First-principles data

With LDA, we obtain for In substituting for Zn in Mg3Zn2O5 (space group C2/m) (1 in 6) a computed widest band gap in the vicinity of the Fermi level of 2.333 eV and a computed HOMO-LUMO energy gap ΔE_HL of 0.000 eV.
With r²SCAN, we obtain for a (010) surface slab of MnCrAs2 (thickness: approx. 12 Å, indexing: ordered cell, substitution: Fe for outermost Cr) a net magnetic moment μ of 1.2 μ_B/atom.
Calculations on a neutral C interstitial in Ti3MoAl8 (space group Imm2) (24-atom cell, from the pure elements) with PET-OMat-S (machine-learned potential) yield a defect formation energy of 0.1 eV.
With GGA-PBE, we obtain for α-cristobalite GeO2 (0 0 1) (space group P4_12_12) (5.5 Å slab) an average nearest-neighbor distance of 1.714 Å, a film thickness t from the outermost nuclear positions of 5.242 Å and a minimum distance between any two atoms of 1.640 Å.
With r²SCAN, we obtain for rhombohedral NbTiCN (11-20) (space group R3m) (6.1 Å slab) a computed E_gap of 0.0 eV.
Calculations on rhombohedral Nb3TaLi4O12 (space group R3) with optB88-vdW yield a direction-averaged hole mass m_h (harmonic mean) of 1.960 m₀.
Calculations on tetragonal CuZrHf (1 0 0) (space group I4mm) (6.3 Å slab) with GGA-PBEsol yield a computed E_gap of 0.0 eV.
With GGA-PBEsol, we obtain for the In(Al) defect in tetragonal Al2CdS4 (space group I4_1/amd) (1 in every 8 substituted) a lattice parameter along the a axis of 7.306 Å, a length of lattice vector c of 10.31 Å, an average of the 6 shortest interatomic distances from the doping site of 2.591 Å and a volumetric strain based on volume per atom of 2.160 %.
Calculations on tetragonal MoWN (1 1 0) (space group I4_1md) (4.5 Å slab) with LDA yield an electronic density of states near the Fermi level (within about 0.2 eV) of 0.979 states/eV per atom.
Calculations on the S(W)^{×} defect (next to 5 S and 1 Se) in a sheet of MoW2S5Se (supercell size: 27 atoms) with HSE06@PBE (remark: doubtful) yield an ionization energy of 5.2 eV.
With PET-OMat-S (machine-learned potential), we obtain for orthorhombic WSn3O8 (space group Immm) a volume of 13 Å^3/atom.
With LDA, we obtain for a free-standing 2D crystal of hexagonal PtSTe (space group P6_3mc) (number of layers: 5) an electronic density of states near the Fermi level (within about 0.2 eV) of 0.528 states/eV per atom.
Calculations on orthorhombic VW2MoS8 (space group Pmm2) with GFN1-xTB (tight binding) (remark: doubtful: it relaxed to a cell whose proportions differ from the given one's by over 8%) yield a bulk modulus B of 53 GPa.
Calculations on orthorhombic NbTiSi4 (1 1 0) (space group F222) (4.2 Å slab) with GGA-PBE (remark: doubtful) yield an electronic density of states near the Fermi level (within about 0.2 eV) of 0.754 states/eV per atom.
Calculations on In substituting for Si in Ge3Si3N8 (space group R3) (1 in 6) with GGA-PBEsol (remark: doubtful) yield a substitution energy of 4.2 eV.
With r²SCAN, we obtain for C substituting for P (site 1 of 4) in Al5P4As (space group R3m) (1 in 12) (remark: doubtful: it includes the strain energy of another functional's geometry) a substitution energy of 2.6 eV.
Calculations on a sheet of PtSe2 with GGA-PBE yield a lattice parameter along the a axis of 3.745 Å and a vertical distance between the top and bottom atoms of 2.623 Å.
Calculations on tetragonal Bi2O2Se (1 0 1) (space group I4/mmm) (11.1 Å slab) with GGA-PBEsol yield a computed lowest direct band-gap energy E_dir of 1.445 eV.
With GGA-PBEsol, we obtain for Sn substituting for Al (next to 1 Cu and 6 Pt) in Pt3CuAl4 (space group R3) (6.25% Sn) an electronic density of states near the Fermi level (within about 0.4 eV) of 0.245 states/eV per atom.
With GGA-PBE, we obtain for monoclinic CoGe (remark: doubtful: it includes the strain energy of another functional's geometry) a formation enthalpy of -0.2 eV per atom.
Measurements on CdSe (wurtzite, P63mc) find an electron affinity of 4.95 eV (300 K). Calculations on wurtzite CdSe (11-20) (space group P6_3mc) (8.6 Å slab) with HSE yield an EA of 3.9 eV.
Calculations on the Pb(Bi) defect in rhombohedral Bi (12.5% Pb substitution) with r²SCAN+rVV10 yield an electronic density of states near the Fermi level (within about 0.4 eV) of 0.368 states/eV per atom.
Calculations on orthorhombic SnHgTi2 (1 1 0) (space group Pmmm) (7.3 Å slab) with revPBE yield an electronic density of states near the Fermi level (within about 0.2 eV) of 1.321 states/eV per atom.
With GGA-PBE, we obtain for orthorhombic NiLaSi2 (0 0 1) (space group Cmcm) (6.2 Å slab) a surface energy σ of 1.3 J m⁻².
With GGA-PBEsol, we obtain for orthorhombic Ni3Fe2Mn (1 1 0) (space group Pmmm) (4.0 Å slab) an average nearest-neighbor distance of 2.369 Å, a film thickness t from the outermost nuclear positions of 2.455 Å and a minimum distance between any two atoms of 2.351 Å.
With PET-OMat-S (machine-learned potential), we obtain for trigonal SiC2 (10-11) (space group P-3m1) (11.9 Å slab) a surface energy σ of 2.2 J m⁻².
With SevenNet-0 (machine-learned potential), we obtain for hexagonal WTa2Hf3N6 (space group P-6) a bulk modulus B of 252 GPa.
With PBE+D3(BJ), we obtain for a free-standing 2D crystal of trigonal ordered PtSe0.25S1.75 (space group P3m1) (1L nanosheet) a formation enthalpy of -0.3 eV per atom.
With HSE06@PBE, we obtain for monoclinic ordered Ga0.6Al0.4P (space group Cm) a computed E_gap of 2.2 eV.
As measured, Al (fcc, Fm-3m) has a mean surface energy of 1.1 J/m². With EAM (force field), we obtain for fcc Al (1 1 1) (7.0 Å slab) a surface energy σ of 0.9 J m⁻².
With GGA-PBEsol, we obtain for a (001) surface slab of WGeSi (~12 Å thick ({101} of the parent tetragonal lattice), outermost Ge replaced by Ti) an average nearest-neighbor distance of 2.605 Å, a vertical distance between the top and bottom atoms of 11.20 Å and a minimum distance d_min from a substitution site to any atom in the rest of the slab of 2.662 Å.
With GGA-PBEsol, we obtain for Ga substituting for Pt in Ir7Pt (space group Cmmm) (1 in 4) an electronic density of states near the Fermi level (within about 0.4 eV) of 0.989 states/eV per atom.